Formula & Case & Theory & Shortest C–Rh bond length between adsorbate and surface [Å] & d_C–H of the adsorbed species [Å] \\
\hline
CH₃ on Rh(111) at an initial Cp coverage of 1.9 nm⁻² & 1.57 nm² of surface per periodic cell & rev-vdW-DF2 & 2.09 & 1.10 \\